DFT results

formula	space group	functional	remark	result	experimental value
o-phosphorus(V) oxide	-	r²SCAN	-	highest phonon frequency ω_max 1410 cm^-1; highest Γ-point LO phonon wavenumber 1410 cm^-1; DOS-weighted average phonon frequency ω_av 569 cm^-1; Debye temperature from the mean lattice vibrational frequency 1091 K; largest gap in the phonon spectrum 176 cm^-1; zero-point energy (ZPE) 105.8 meV/atom	P2O5 (amorphous): Debye temperature 307 K (from elastic constants)
La3YFe4O12	Pm	r²SCAN+U	-	highest phonon frequency ω_max 661 cm^-1; highest Γ-point LO phonon wavenumber 661 cm^-1; DOS-weighted average phonon frequency ω_av 312 cm^-1; Debye temperature from the mean lattice vibrational frequency 599 K; largest gap in the phonon spectrum 36 cm^-1; zero-point energy (ZPE) 58.0 meV/atom	-
Ag2TeCl6	R-3	r²SCAN+rVV10	-	highest phonon frequency ω_max 279 cm^-1; highest Γ-point LO phonon wavenumber 279 cm^-1; DOS-weighted average phonon frequency ω_av 127 cm^-1; Debye temperature from the mean lattice vibrational frequency 244 K; largest gap in the phonon spectrum 30 cm^-1; zero-point energy (ZPE) 23.7 meV/atom	-
Ca4MgSe5	R-3m	r²SCAN+rVV10	-	highest phonon frequency ω_max 293 cm^-1; highest Γ-point LO phonon wavenumber 293 cm^-1; DOS-weighted average phonon frequency ω_av 157 cm^-1; Debye temperature from the mean lattice vibrational frequency 302 K; largest gap in the phonon spectrum 0 cm^-1; zero-point energy (ZPE) 29.2 meV/atom	-
silicon ditelluride (SiTe2)	Ibam	r²SCAN+rVV10	-	highest phonon frequency ω_max 424 cm^-1; DOS-weighted average phonon frequency ω_av 169 cm^-1; Debye temperature from the mean lattice vibrational frequency 325 K; largest gap in the phonon spectrum 127 cm^-1; zero-point energy (ZPE) 31.5 meV/atom; mass-specific isochoric heat capacity at 298 K 0.243 J/(g K)	-
Ba2MoO5	I4mm	r²SCAN	-	highest phonon frequency ω_max 914 cm^-1; highest Γ-point LO phonon wavenumber 914 cm^-1	-
Ag4P2S7	C2/c	r²SCAN	-	highest phonon frequency ω_max 597 cm^-1; highest Γ-point LO phonon wavenumber 591 cm^-1; DOS-weighted average phonon frequency ω_av 212 cm^-1; Debye temperature from the mean lattice vibrational frequency 406 K; largest gap in the phonon spectrum 84 cm^-1; zero-point energy (ZPE) 39.4 meV/atom	-
AgGa2AsSe2	I-4m2	r²SCAN+rVV10	-	highest phonon frequency ω_max 288 cm^-1; highest Γ-point LO phonon wavenumber 288 cm^-1; DOS-weighted average phonon frequency ω_av 153 cm^-1; Debye temperature from the mean lattice vibrational frequency 294 K; largest gap in the phonon spectrum 9 cm^-1; zero-point energy (ZPE) 28.5 meV/atom	-
Sr6SnO8	Fm-3m	r²SCAN	-	highest phonon frequency ω_max 509 cm^-1; highest Γ-point LO phonon wavenumber 509 cm^-1; DOS-weighted average phonon frequency ω_av 255 cm^-1; Debye temperature from the mean lattice vibrational frequency 489 K; largest gap in the phonon spectrum 0 cm^-1; zero-point energy (ZPE) 47.4 meV/atom	-
In2Ti2O7	C2/m	r²SCAN	-	highest phonon frequency ω_max 977 cm^-1; highest Γ-point LO phonon wavenumber 977 cm^-1; DOS-weighted average phonon frequency ω_av 365 cm^-1; Debye temperature from the mean lattice vibrational frequency 701 K; largest gap in the phonon spectrum 38 cm^-1; zero-point energy (ZPE) 67.9 meV/atom	-
Pd3CrO6	Cmmm	r²SCAN	has imaginary modes; may be too low, without LO-TO splitting	highest phonon frequency ω_max 731 cm^-1	-
InSbSe	Pm	r²SCAN+rVV10	-	highest phonon frequency ω_max 221 cm^-1; highest Γ-point LO phonon wavenumber 221 cm^-1; DOS-weighted average phonon frequency ω_av 123 cm^-1; Debye temperature from the mean lattice vibrational frequency 236 K; largest gap in the phonon spectrum 32 cm^-1; zero-point energy (ZPE) 22.8 meV/atom	-
YTeF	P4/nmm	r²SCAN+rVV10	-	highest phonon frequency ω_max 393 cm^-1; highest Γ-point LO phonon wavenumber 393 cm^-1; DOS-weighted average phonon frequency ω_av 162 cm^-1; Debye temperature from the mean lattice vibrational frequency 311 K; largest gap in the phonon spectrum 0 cm^-1; zero-point energy (ZPE) 30.2 meV/atom	-
RhTaO4	I41md	r²SCAN	-	highest phonon frequency ω_max 839 cm^-1; DOS-weighted average phonon frequency ω_av 391 cm^-1; Debye temperature from the mean lattice vibrational frequency 751 K; largest gap in the phonon spectrum 57 cm^-1; zero-point energy (ZPE) 72.8 meV/atom; mass-specific isochoric heat capacity at 298 K 0.315 J/(g K)	-
NaCuSe	P4/nmm	r²SCAN	-	highest phonon frequency ω_max 210 cm^-1; highest Γ-point LO phonon wavenumber 204 cm^-1; DOS-weighted average phonon frequency ω_av 125 cm^-1; Debye temperature from the mean lattice vibrational frequency 240 K; largest gap in the phonon spectrum 0 cm^-1; zero-point energy (ZPE) 23.3 meV/atom	-
HfZr2S6	C2/m	r²SCAN+rVV10	-	highest phonon frequency ω_max 348 cm^-1; highest Γ-point LO phonon wavenumber 345 cm^-1; DOS-weighted average phonon frequency ω_av 218 cm^-1; Debye temperature from the mean lattice vibrational frequency 418 K; largest gap in the phonon spectrum 0 cm^-1; zero-point energy (ZPE) 40.5 meV/atom	-
Rb4Cu3Br10	I4/mmm	r²SCAN+rVV10	has imaginary modes; may be too low, without LO-TO splitting	highest phonon frequency ω_max 182 cm^-1	-
MoSBr	F-43m	r²SCAN	-	highest phonon frequency ω_max 473 cm^-1; highest Γ-point LO phonon wavenumber 467 cm^-1; DOS-weighted average phonon frequency ω_av 231 cm^-1; Debye temperature from the mean lattice vibrational frequency 444 K; largest gap in the phonon spectrum 56 cm^-1; zero-point energy (ZPE) 43.0 meV/atom	-
ZnInAlO4	Cmcm	r²SCAN	-	highest phonon frequency ω_max 865 cm^-1; highest Γ-point LO phonon wavenumber 865 cm^-1; DOS-weighted average phonon frequency ω_av 383 cm^-1; Debye temperature from the mean lattice vibrational frequency 735 K; largest gap in the phonon spectrum 0 cm^-1; zero-point energy (ZPE) 71.3 meV/atom	-
BaSm2PtO5	P4/mbm	r²SCAN	-	highest phonon frequency ω_max 728 cm^-1; DOS-weighted average phonon frequency ω_av 272 cm^-1; Debye temperature from the mean lattice vibrational frequency 522 K; largest gap in the phonon spectrum 128 cm^-1; zero-point energy (ZPE) 50.6 meV/atom; mass-specific isochoric heat capacity at 298 K 0.264 J/(g K)	-
NaMgCl3	R-3	r²SCAN	-	highest phonon frequency ω_max 363 cm^-1; highest Γ-point LO phonon wavenumber 363 cm^-1; DOS-weighted average phonon frequency ω_av 174 cm^-1; Debye temperature from the mean lattice vibrational frequency 334 K; largest gap in the phonon spectrum 0 cm^-1; zero-point energy (ZPE) 32.4 meV/atom	-
K5CuSb2	R-3m	r²SCAN+rVV10	-	highest phonon frequency ω_max 255 cm^-1; highest Γ-point LO phonon wavenumber 255 cm^-1; DOS-weighted average phonon frequency ω_av 96 cm^-1; Debye temperature from the mean lattice vibrational frequency 184 K; largest gap in the phonon spectrum 94 cm^-1; zero-point energy (ZPE) 17.8 meV/atom	-
Ni2Mo3O8	P63mc	r²SCAN+U	-	highest phonon frequency ω_max 837 cm^-1; DOS-weighted average phonon frequency ω_av 396 cm^-1; Debye temperature from the mean lattice vibrational frequency 760 K; largest gap in the phonon spectrum 73 cm^-1; zero-point energy (ZPE) 73.7 meV/atom; mass-specific isochoric heat capacity at 298 K 0.444 J/(g K)	-
lithium trihydrogen selenite (Li(H2SeO3)(HSeO3))	Pc	r²SCAN	-	highest phonon frequency ω_max 3276 cm^-1; highest Γ-point LO phonon wavenumber 3276 cm^-1; DOS-weighted average phonon frequency ω_av 666 cm^-1; Debye temperature from the mean lattice vibrational frequency 1278 K; largest gap in the phonon spectrum 1132 cm^-1; zero-point energy (ZPE) 123.9 meV/atom	-
Gd3ONSe2	C2/m	r²SCAN	-	highest phonon frequency ω_max 635 cm^-1; highest Γ-point LO phonon wavenumber 631 cm^-1; DOS-weighted average phonon frequency ω_av 214 cm^-1; Debye temperature from the mean lattice vibrational frequency 410 K; largest gap in the phonon spectrum 86 cm^-1; zero-point energy (ZPE) 39.7 meV/atom	-
Ba6IrP2Br3	C2/m	r²SCAN+rVV10	-	highest phonon frequency ω_max 250 cm^-1; highest Γ-point LO phonon wavenumber 250 cm^-1; DOS-weighted average phonon frequency ω_av 100 cm^-1; Debye temperature from the mean lattice vibrational frequency 191 K; largest gap in the phonon spectrum 36 cm^-1; zero-point energy (ZPE) 18.5 meV/atom	-
CoV2S4	C2/m	r²SCAN	may be too low, without LO-TO splitting	highest phonon frequency ω_max 399 cm^-1	-
Ba6Fe8S15	I4/m	r²SCAN	-	highest phonon frequency ω_max 404 cm^-1; highest Γ-point LO phonon wavenumber 404 cm^-1; DOS-weighted average phonon frequency ω_av 181 cm^-1; Debye temperature from the mean lattice vibrational frequency 347 K; largest gap in the phonon spectrum 31 cm^-1; zero-point energy (ZPE) 33.6 meV/atom	-
cesium hexafluoroaurate(V) (CsAuF6)	R-3	r²SCAN	-	highest phonon frequency ω_max 654 cm^-1; highest Γ-point LO phonon wavenumber 654 cm^-1; DOS-weighted average phonon frequency ω_av 263 cm^-1; Debye temperature from the mean lattice vibrational frequency 505 K; largest gap in the phonon spectrum 304 cm^-1; zero-point energy (ZPE) 49.0 meV/atom	-
Al2SeS2	I41md	r²SCAN+rVV10	-	highest phonon frequency ω_max 528 cm^-1; highest Γ-point LO phonon wavenumber 528 cm^-1; DOS-weighted average phonon frequency ω_av 265 cm^-1; Debye temperature from the mean lattice vibrational frequency 507 K; largest gap in the phonon spectrum 24 cm^-1; zero-point energy (ZPE) 49.2 meV/atom	-
La3AlS6	Cmc21	r²SCAN+rVV10	-	highest phonon frequency ω_max 467 cm^-1; highest Γ-point LO phonon wavenumber 467 cm^-1; DOS-weighted average phonon frequency ω_av 202 cm^-1; Debye temperature from the mean lattice vibrational frequency 387 K; largest gap in the phonon spectrum 48 cm^-1; zero-point energy (ZPE) 37.6 meV/atom	-
ScPSe4	C2/m	r²SCAN+rVV10	-	highest phonon frequency ω_max 467 cm^-1; highest Γ-point LO phonon wavenumber 467 cm^-1; DOS-weighted average phonon frequency ω_av 188 cm^-1; Debye temperature from the mean lattice vibrational frequency 360 K; largest gap in the phonon spectrum 81 cm^-1; zero-point energy (ZPE) 34.9 meV/atom	-